Simulation summary

* Zr5N2 (3 1 -1) [#15]: DFT-r2SCAN surface energy 2.1 J/m²
* Bi2ZnCa (1 0 1) [#129]: DFT-r2SCAN surface energy 0.4 J/m²
* InBiBa4O8 (1 1 -1) [#12]: DFT-r2SCAN surface energy 0.8 J/m²
* C40 NbSi2 [P6222], (11-21) surface: DFT-r2SCAN surface energy 2.0 J/m²
* Hf5O2 (1 0 0) [#15]: DFT-r2SCAN surface energy 2.1 J/m²
* SnTbO3Cl (0 0 1) [#12]: DFT-r2SCAN surface energy 0.5 J/m²
* AgLa3O (0 2 1) [#63]: r2SCAN+rVV10 surface energy 1.0 J/m²
* HfGeTe3 (0 0 1) [#62]: r2SCAN+D4 surface energy 0.1 J/m²
* Pb2TeSe [R-3m], (10-11) surface: r2SCAN+rVV10 surface energy 0.5 J/m²
* type-I clathrate Ge19Sb4I4 (2 1 1): DFT-r2SCAN surface energy 0.6 J/m²
* ZnAg2SiS4 (2 1 3) [#82]: DFT-r2SCAN (remark: perhaps lowered by a distortion) surface energy 0.5 J/m²
* Al3NiZr2 (0001) [#166], no spin: DFT-PBEsol surface energy 2.1 J/m²
* SrZrSi2O7 [P21/c], (011) surface: DFT-r2SCAN surface energy 1.1 J/m²
* SiSe2 [P21/c], (100) surface: r2SCAN+D4 surface energy 0.1 J/m²
* NbI3Cl [C2/m], (31-1) surface: r2SCAN+rVV10 surface energy 0.1 J/m²
* In2GeSe (0 0 1) [#122]: DFT-r2SCAN surface energy 0.6 J/m²
* CrSi2-type TaGe2 (10-10): DFT-PBEsol surface energy 1.8 J/m²
* MgIn5S8 [R-3m], (0001) surface: DFT-r2SCAN surface energy 0.3 J/m²
* ZrSc3N3 (3 1 -2) [#12]: DFT-r2SCAN surface energy 1.4 J/m²
* Sn2Zn2Sb3P (1 1 1) [#5]: DFT-r2SCAN surface energy 0.5 J/m²
* ScHf3Zr2 [P-62m], (10-11) surface: DFT-r2SCAN surface energy 2.0 J/m²
* RbReO4 [I41/a], (101) surface: r2SCAN+rVV10 surface energy 0.3 J/m²
* SnZnAsP (2 2 -3) [#9]: r2SCAN+rVV10 surface energy 0.9 J/m²
* RbSbTeO6 (0 0 1) [#74]: DFT-r2SCAN surface energy 1.2 J/m²
* AlZnGd3S7 (10-11) [#173]: DFT-r2SCAN surface energy 0.7 J/m²
* FeCaOSe (0 1 1) [#62]: DFT-r2SCAN surface energy 0.7 J/m²
* Ga3Fe2Mn4 (0001) [#164]: DFT-r2SCAN surface energy 1.4 J/m²
* Hf2NiGa3 [R-3m], (10-11) surface: DFT-r2SCAN surface energy 1.7 J/m²
* B11 AuTi (1 1 0) [#129]: DFT-r2SCAN surface energy 1.6 J/m²
* Tb2SeS (01-15) [#160]: DFT-r2SCAN surface energy 0.9 J/m²
* Ni3Sn-type InTi3 (10-10): r2SCAN+rVV10 surface energy 1.9 J/m²
* Heusler InCu2Er (1 0 0): DFT-PBEsol surface energy 1.5 J/m²